Computed values

Zr2CdIn (space group P4/mmm) was studied in DFT-r2SCAN, where its theoretical density equals 7.85 g/cc, its energy relative to competing phases equals -3 meV per atom, its energy of cohesion equals 4.01 eV/atom and its DOS at E$_{F}$ equals 0.81 per eV per atom.
Within r2SCAN+rVV10, CuPt-ordered GaAlAs$_{2}$ (space group R3m, #160) is found to have a theoretical density of 4.53 g/cc, an energy relative to competing phases of 3 meV per atom and an energy of cohesion of 3.74 eV/atom.
Bi$_{2}$Ge$_{2}$S$_{5}$ (space group P-3m1, #164) was studied in DFT-r2SCAN, where its theoretical density equals 5.57 g/cc, its energy relative to competing phases equals 99 meV per atom and its energy of cohesion equals 3.28 eV/atom.
Within r2SCAN+D4, VSe2I2 (space group C2/m) is found to have a theoretical density of 5.12 g/cc and an energy relative to competing phases of 49 meV per atom.
Within PBE0, SrAg$_{7}$Au$_{8}$F$_{32}$ (space group I422, #97) is found to have a theoretical density of 6.63 g/cc and an energy relative to competing phases of 38 meV per atom.
BaZnSbF (space group P4/nmm, #129) was studied in DFT-r2SCAN, where its theoretical density equals 5.89 g/cc, its energy relative to competing phases equals -21 meV per atom and its energy of cohesion equals 3.73 eV/atom.
Er$_{2}$Ni$_{2}$Au (space group Cmmm, #65) (NSP calculation) was studied in DFT-r2SCAN, where its theoretical density equals 11.77 g/cc and its DOS at E$_{F}$ equals 0.674 per eV per atom.
GdRh$_{3}$ (space group Pm-3m, #221) was studied in DFT-r2SCAN, where its theoretical density equals 11.79 g/cc, its energy relative to competing phases equals 110 meV per atom, its energy of cohesion equals 5.54 eV/atom and its DOS at E$_{F}$ equals 0.82 per eV per atom.
Within DFT-r2SCAN, K$_{6}$CdTe$_{4}$ (space group P6$_{3}$mc, #186) is found to have a theoretical density of 3.19 g/cc, an energy relative to competing phases of -24 meV per atom and an energy of cohesion of 2.56 eV/atom.
Within DFT-PBEsol, LiBa$_{4}$CaSi$_{8}$B$_{4}$O$_{28}$ (space group Fmm2, #42) is found to have a theoretical density of 3.57 g/cc, an energy relative to competing phases of 36 meV per atom and a DOS at E$_{F}$ of 0.27 per eV per atom.
Within r2SCAN+rVV10, SrSb2O4 (space group C2/m) is found to have a theoretical density of 5.21 g/cc, an energy relative to competing phases of 2 meV per atom and an energy of cohesion of 4.73 eV/atom.
Within DFT-r2SCAN, Ge$_{7}$F$_{16}$ (space group Cc, #9) is found to have a theoretical density of 3.88 g/cc, an energy relative to competing phases of 3 meV per atom and an energy of cohesion of 4.07 eV/atom.